When W_Hf–O_i in baddeleyite-type HfO2 (charge -1, spin 1/2, about C1 symmetry, nucleus: Hf with 7 O at 2.03 to 2.32 Å, 3.4 Å from the atom with the most spin, mean of 2 alike) is calculated with r²SCAN on HSE06 geometries, the net spin on the atom (in its Voronoi cell) is 0.002 electrons.
We ran DFT-HSE06 on Ge on La's site in hexagonal La2O3 in P-3m1 (charge 0, spin 1/2, about C3v symmetry, nucleus: La with 7 O at 2.38 to 2.76 Å, 5.22 Å from the atom with the most spin, mean of 3 alike) (remark: this charge is never the stable one) and found that its net spin on the atom (in its Voronoi cell) is 0.000 electrons.
We ran DD-PBE0 on HSE06 geometries on Y_Al–Y_Al in wurtzite AlN (charge -1, spin 1/2, about Cs symmetry, nucleus: Y with 5 N at 2.15 to 3.03 Å, part of the defect and with the most spin, mean of 2 alike) and found that its net spin on the atom (in its Voronoi cell) is 0.238 electrons.
When Au_Si–S_Si in Si-I (charge 0, spin 1/2, about Cs symmetry, nucleus: Si with 4 Si at 2.32 to 2.36 Å, 3.83 Å from the atom with the most spin, mean of 2 alike) is calculated with r²SCAN on HSE06 geometries, the net spin on the atom (in its Voronoi cell) is 0.019 electrons.
We ran r²SCAN on HSE06 geometries on Ti_Zr–V_O in m-ZrO2 (charge -1, spin 1/2, on the O site with 3 Zr at a mean 2.09 Å, about C1 symmetry, nucleus: Ti with 6 O at 2.04 to 2.40 Å, part of the defect and with the most spin) and found that its net spin on the atom (in its Voronoi cell) is 1.057 electrons.
We ran DFT-HSE06 on S on C's site next to vanadium (V, which isn't a vacancy) on Si's site in 4H-SiC in P63mc (4H polytype, charge +1, spin 1, on the quasi-cubic site of C and the quasi-cubic site of Si, about C3v symmetry, nucleus: Si with 3 C at 1.84 to 1.85 Å and 1 S at 2.18 Å, 3.73 Å from the atom with the most spin, mean of 3 alike) and found that its net spin on the atom (in its Voronoi cell) is 0.009 electrons, its net s spin on the atom (in its PAW sphere) is 0.001 electrons, its net p spin on the atom (in its PAW sphere) is 0.004 electrons and its net d spin on the atom (in its PAW sphere) is 0.001 electrons.
We ran DFT-HSE06 on the Pt_Ga defect in zinc blende GaP in F-43m (charge +1, spin 1, about Cs symmetry, nucleus: Ga with 4 P at 2.35 to 2.38 Å, 3.9 Å from the atom with the most spin) (remark: the ground state is unsure) and found that its net spin on the atom (in its Voronoi cell) is 0.025 electrons, its net s spin on the atom (in its PAW sphere) is 0.004 electrons, its net p spin on the atom (in its PAW sphere) is 0.016 electrons and its net d spin on the atom (in its PAW sphere) is 0.005 electrons.
When the Ni_Ti defect in tetragonal TiSrO3 (charge -1, spin 1/2, about C1 symmetry, nucleus: Ni with 6 O at 1.90 to 2.06 Å, part of the defect and with the most spin) is calculated with DFT-HSE06 (remark: some of the distortion may be the host's own), the net spin on the atom (in its Voronoi cell) is 0.944 electrons, the net s spin on the atom (in its PAW sphere) is 0.006 electrons, the net p spin on the atom (in its PAW sphere) is 0.002 electrons and the net d spin on the atom (in its PAW sphere) is 0.929 electrons.